Simulation summary

Calculations on AgSnF$_{6}$ (silver tin fluoride) [P$\bar{1}$] with r2SCAN+rVV10 yield a formation energy per atom of -2.20 eV per atom.
With r²SCAN, we obtain for Ti$_{2}$La$_{2}$Ge$_{2}$O$_{11}$ [C2/m] a formation energy per atom of -2.94 eV per atom.
Calculations on Y$_{3}$Sc$_{2}$Si$_{3}$ (yttrium scandium silicide) [P6$_{3}$/mcm] with GGA-PBE yield a formation energy per atom of -0.75 eV per atom.
With r²SCAN, we obtain for thallium tetrafluoroberyllate (Tl$_{2}$BeF$_{4}$) [P$\bar{3}$m1] a formation energy per atom of -2.62 eV per atom.
With r2SCAN+rVV10, we obtain for Zr3N2Se2Br2 [R-3m] a formation energy per atom of -1.81 eV per atom.
Calculations on BaSr$_{2}$Mg$_{3}$Ge$_{3}$ (barium strontium magnesium germanide) [P2$_{1}$/m] with GGA-PBE yield a formation energy per atom of -0.54 eV per atom.
With GGA-PBE, we obtain for L21 Rh$_{2}$MnTi a formation energy per atom of -0.55 eV per atom.
Calculations on intermetallic BaRh$_{3}$Pb$_{2}$ [P6mm] (spin-unpolarized) with r²SCAN yield a formation energy per atom of -0.32 eV per atom.